1. ordered InP0.4As0.6 (No. 5): DFT (PBEsol) ΔEf -0.20 eV/atom
2. scandium gallium oxide (ScGa3O6) (No. 146): DFT (PBE) ΔEf -2.18 eV/atom
3. GaBNSb (No. 31): PET-MAD-S 1.6 (machine-learned potential) ΔEf 0.03 eV/atom
4. AuCuSi4Sn4 (No. 5): MACE-MPA-0 (machine-learned potential) ΔEf 0.15 eV/atom
5. Bi2S2Te (No. 109): DFT-LDA (remark: doubtful: it includes the strain energy of another functional's geometry) ΔEf -0.07 eV/atom
6. Mn-Fe-Co compound MnFe2Co (No. 187): DFT (PBE) (remark: doubtful) ΔEf 0.05 eV/atom
7. titanium niobium carbide (TiNbC2) (No. 74): DFT (PBE) (remark: doubtful: it includes the strain energy of another functional's geometry) ΔEf -0.79 eV/atom
8. zinc cadmium niobium oxide (ZnCdNb2O7) (No. 74): MACE-MPA-0 (machine-learned potential) ΔEf -2.16 eV/atom
9. caesium germanium iodide (No. 127): DFT (PBE) ΔEf -0.96 eV/atom
10. scandium gallium aluminum oxide (Sc2GaAlO6) (No. 146): DFT (PBEsol) ΔEf -3.02 eV/atom
11. Co-Mg compound CoMg2 (No. 164): DFT (PBEsol) ΔEf 0.28 eV/atom
12. calcium silver oxide (CaAgO2) (No. 67): r2SCAN+rVV10 (remark: doubtful: it includes the strain energy of another functional's geometry) ΔEf -1.82 eV/atom
13. ScCoTe (P-43m): SevenNet-l3i5 (machine-learned potential) ΔEf -0.34 eV/atom
14. Ta-W-Mo compound TaWMo2 (No. 35): MACE-MPA-0 (machine-learned potential) ΔEf -0.07 eV/atom
15. TiHfCN (Cm): DFT (PBEsol) ΔEf -1.47 eV/atom
16. barium hafnium lead oxide (Ba3HfPb2O9) (No. 123): r2SCAN meta-GGA ΔEf -2.54 eV/atom
17. Ba3Ni2O5F2 (I4/mmm): PBE+U ΔEf -2.48 eV/atom
18. In3GaSe2S2 (No. 156): PBE+D3(BJ) ΔEf -0.56 eV/atom
19. CaGeF4 (P4/nmm): r2SCAN+D3(BJ) (remark: doubtful: it includes the strain energy of another functional's geometry) ΔEf -3.16 eV/atom
20. rubidium silver copper bromide (RbAgCuBr4) (No. 129): DFT (PBE) (remark: doubtful: it includes the strain energy of another functional's geometry) ΔEf -0.71 eV/atom
21. Ag-Co-Sn compound Ag2CoSn (No. 216): MACE-MPA-0 (machine-learned potential) ΔEf 0.21 eV/atom
22. BiSbSe2Te (No. 10): rev-vdW-DF2 ΔEf -0.25 eV/atom
23. RuMoCN (No. 156): PBE+SOC (remark: doubtful: it includes the strain energy of another functional's geometry) ΔEf 0.07 eV/atom
24. hafnium niobium chromium carbide (Hf2Nb2CrC5) (No. 160): SevenNet-l3i5 (machine-learned potential) ΔEf -0.57 eV/atom
25. hafnium tantalum boride (HfTaB2) (No. 123): TPSS ΔEf -0.57 eV/atom
26. calcium lanthanum tin oxide (CaLaSn2O6) (No. 155): DFT (PBE) ΔEf -2.26 eV/atom
27. InAl2GaO6 (R3): DFT-LDA ΔEf -2.75 eV/atom
28. Hf-Zr-In compound HfZrIn (No. 46): DFT-LDA ΔEf -0.17 eV/atom
29. Ni3Cu3Sn2 (Pmm2): vdW-DF (remark: doubtful: it includes the strain energy of another functional's geometry) ΔEf 0.08 eV/atom
30. InScSi2O7 (No. 5): PW91 (remark: doubtful: it includes the strain energy of another functional's geometry) ΔEf -2.70 eV/atom
31. AuAgGa4 (Pmn21): PET-OMAD-S (machine-learned potential) (remark: doubtful: it relaxed to a cell whose proportions differ from the given one's by over 8%) ΔEf -0.07 eV/atom
32. Hg4S2TeSe (No. 115): DFT (PBEsol) ΔEf -0.15 eV/atom